First-principles data

With r²SCAN, we obtain for an In atom (bonded to 5 O; 3.97 Å from the defect) at interstitial H (charge -1; as a hydroxyl; nearest metals Ga at 2.4 Å, In at 2.8 Å, In at 3.0 Å, In at 3.2 Å and Ga at 3.2 Å) in amorphous In-Ga-Zn oxide (In:Ga:Zn = 3:2:1) (remark: such values missed their lab check, which had only other elements; a learned potential made the glass; it may ionize in a larger cell; metals trap two of the electrons, and in HSE06 such forms are almost never as stable as charge +1; includes a lasting rearrangement of the glass) a ¹¹⁵In quadrupolar coupling constant C_Q of 222 MHz and a ηQ of 0.72.
With HSE06 on r2SCAN geometries, we obtain for an In atom (bonded to 5 O; to 6 O without the defect; 2.67 Å from the defect) at interstitial H (charge -1; as a hydroxyl; nearest metals In at 2.6 Å, In at 2.7 Å, In at 2.7 Å, In at 2.7 Å and In at 2.7 Å) in amorphous phase of In-Ga-Zn-O with 4:1:1 cation stoichiometry (remark: such values missed their lab check, which had only other elements; a learned potential made the glass; the structure isn't a minimum in HSE06; it may ionize in a larger cell; metals trap two of the electrons, and in HSE06 such forms are almost never as stable as charge +1) a ¹¹⁵In quadrupolar coupling constant C_Q of 149 MHz.
Calculations on an In atom (bonded to 6 O; 3.49 Å from the defect) at an O vacancy (charge 0; the missing O was bonded to 2 In and 1 Ga; nearest metals In at 1.9 Å, In at 2.1 Å, Ga at 2.1 Å, In at 3.4 Å and In at 3.5 Å) in amorphous In-Ga-O with In:Ga = 3:1 with r²SCAN (remark: such values missed their lab check, which had only other elements; a learned potential made the glass; it may ionize in a larger cell; the sign means little, as η is near 1) yield a ¹¹⁵In quadrupolar coupling constant C_Q of 173 MHz and a ηQ of 0.96.
With HSE06 on r2SCAN geometries, we obtain for an In atom (bonded to 6 O; to 7 O without the defect; 2.28 Å from the defect) at an O vacancy (charge +2; the missing O was bonded to 3 In and 1 Ga; nearest metals Ga at 2.3 Å, In at 2.3 Å, In at 2.4 Å, In at 2.7 Å and Ga at 2.9 Å) in amorphous In-Ga-O with In:Ga = 1:2 (remark: such values missed their lab check, which had only other elements; a learned potential made the glass) a ¹¹⁵In quadrupolar coupling constant C_Q of 119 MHz.
Calculations on an In atom (bonded to 5 O; 2.49 Å from the defect) at an O vacancy holding one H (charge -1; as H on metal; the missing O was bonded to 2 In and 2 Zn; nearest metals Zn at 2.1 Å, Zn at 2.2 Å, In at 2.5 Å, In at 2.5 Å and In at 3.2 Å) in amorphous In-Zn-O with In:Zn = 2:1 with HSE06 on r2SCAN geometries (remark: such values missed their lab check, which had only other elements; a learned potential made the glass; the structure isn't a minimum in HSE06; it may ionize in a larger cell; metals trap two of the electrons, and in HSE06 such forms are almost never as stable as charge +1; includes a lasting rearrangement of the glass) yield a ¹¹⁵In quadrupolar coupling constant C_Q of 253 MHz.
Calculations on an In atom (bonded to 5 O at 2.06 to 2.24 Å) in amorphous In-Ga-O with In:Ga = 2:1 (defect-free, quenched sample 7) with HSE06 on r2SCAN geometries (remark: such values missed their lab check, which had only other elements; a learned potential made the glass) yield a ¹¹⁵In quadrupolar coupling constant C_Q of 240 MHz.
Calculations on an In atom (bonded to 6 O; to 5 O without the defect; 2.80 Å from the defect) at interstitial H (charge +1; as a hydroxyl; nearest metals Zn at 2.5 Å, Zn at 2.5 Å, In at 2.7 Å, In at 2.7 Å and In at 2.8 Å) in amorphous In-Zn oxide (In:Zn = 5:1) with HSE06 on r2SCAN geometries (remark: such values missed their lab check, which had only other elements; a learned potential made the glass) yield a ¹¹⁵In quadrupolar coupling constant C_Q of 186 MHz.
With HSE06 on r2SCAN geometries, we obtain for an In atom (bonded to 4 O; to 5 O without the defect; 2.37 Å from the defect) at an O vacancy (charge +2; the missing O was bonded to 2 In and 2 Zn; nearest metals Zn at 2.1 Å, In at 2.2 Å, In at 2.4 Å, Zn at 3.1 Å and In at 3.8 Å) in amorphous phase of In-Ga-Zn-O with 3:1:1 cation stoichiometry (remark: such values missed their lab check, which had only other elements; a learned potential made the glass) a ¹¹⁵In quadrupolar coupling constant C_Q of -337 MHz.